Calculated properties

At the r2SCAN level, HfMnRuPt (space group F-43m) shows an ε″ (interband, 0.5 eV) of 57, an ε″ (interband, 0.75 eV) of 44, an ε″ (interband, 1 eV) of 42, an ε″ (interband, 1.25 eV) of 32, an ε″ (interband, 1.5 eV) of 27 and an ε″ (interband, 2 eV) of 18. According to r2SCAN+rVV10, CoPdSe4 (space group P2/m, #10) has a D(EF) of 0.27 per eV per atom. According to r2SCAN, NaGaCr4S8 (space group F-43m) has a magnetic moment of 0.0 Bohr magnetons per atom. According to r2SCAN, ScFe2Si2 (space group I4/mmm, #139) has a bulk resistivity times mean free path along the axis where the product is largest of 18.7 ×10⁻¹⁶ Ω m² and a charge-current spin polarization Pj of 65 %. At the r2SCAN level, RbTiF5 (space group Imma) shows a band gap pressure coefficient of -2.6 meV/GPa, a calculated derivative of the band gap with respect to ln V of 0.05 eV, a calculated dE_g^dir/d ln V of -0.01 eV and a bulk modulus of elasticity of 18.5 GPa. At the r2SCAN level, Ir2CoGa (space group Fm-3m, #225) shows a Ga 4p electron count per atom (filled states) of 2.4 and an EF-referenced center of mass of the occupied Ga 4p partial DOS of -4.63 eV. According to r2SCAN+SOC, TaFeAl (space group Amm2, #38) has a spin part of the magnetisation of 0.26 T. At the r2SCAN+rVV10 level, TlNpBr4 (space group C2/c, #15) shows a formation enthalpy of -1.5 eV per atom. According to r2SCAN+rVV10, NiMnSnSe3 (space group P2_1/m, #11) has an abs(m_spin) on Ni (SOC) of 0.54 Bohr magnetons, an abs(m_spin) on Mn (SOC) of 4.21 Bohr magnetons and a total ms (with SOC) of 3.74 μB per formula unit. At the r2SCAN level, MoCrMn (space group Imma) shows an absorption cross section per unit volume of a small sphere in water from 400 to 700 nm of 8.1 μm²/μm³ and an absorption cross section per unit volume of a small sphere in water from 700 to 1350 nm of 3.1 μm²/μm³. According to r2SCAN+rVV10 shifted to the HSE06 gap, Ca2CdSbP (space group Cmc21) has a refractive index na at 589 nm of 3.68, a refractive index along the b axis at 589 nm of 3.94 and a refractive index along the c axis at 589 nm of 3.57. According to r2SCAN, Ti5MoIn2 (space group I4/mmm, #139) has an In quadrupolar coupling constant CQ (absolute value) of 152 MHz and a highest In NQR frequency of 25.4 MHz.